According to r2SCAN meta-GGA, AgCu (space group #221) (constrained to the PdCu lattice) has a mean distance to the nearest neighbour of 2.584 Å and a mean distance from the Ag site to its 8 nearest neighbours of 2.584 Å.
At the r2SCAN meta-GGA level, ZnSe (zinc selenide) (+1.8% shear, axes [110] and [001]) shows a mean distance to the nearest neighbour of 2.446 Å, a shortest distance from Zn to its first shell of neighbours of 2.446 Å and a longest distance from Zn to its first shell of neighbours of 2.460 Å.
At the r2SCAN meta-GGA level, MgBe$_2$Zn$_2$Se$_5$ (space group #160) (constrained to the MgBe$_2$Zn$_2$S$_5$ lattice) shows a mean distance to the nearest neighbour of 2.231 Å and a mean distance from the Se site to its first shell of neighbours of 2.261 Å.
At the GGA-PBEsol level, V$_2$Fe (space group #63) (constrained to the Ti$_2$Fe lattice) shows a mean distance to the nearest neighbour of 2.570 Å and a mean distance from the V site to its first shell of neighbours of 2.765 Å.
At the r2SCAN meta-GGA level, BaWSe$_4$ (space group #141) (+2% biaxial strain parallel to (001), zero out-of-plane strain) shows a mean distance to the nearest neighbour of 2.485 Å, a shortest distance from Ba to its first shell of neighbours of 3.329 Å and a longest distance from Ba to its first shell of neighbours of 3.462 Å.
At the GGA-PBEsol level, ZrRuPdGa (space group #216) (constrained to the ZrRuCoGa lattice) shows a mean distance to the nearest neighbour of 2.645 Å and a mean distance from the Pd site to its 8 nearest neighbours of 2.645 Å.
At the r2SCAN meta-GGA level, La4AlGa3 (space group Cm) (+2% biaxial strain in the (001) plane, other dimensions held) shows a mean distance to the nearest neighbour of 2.980 Å, a shortest distance from Ga to its first shell of neighbours of 2.659 Å and a longest distance from Ga to its first shell of neighbours of 2.685 Å.
At the rVV10 level, YGeTe$_3$ (space group #162) (constrained to the ScGeTe$_3$ lattice) shows a mean distance to the nearest neighbour of 2.686 Å and a mean distance from the Y site to its 6 nearest neighbours of 3.094 Å.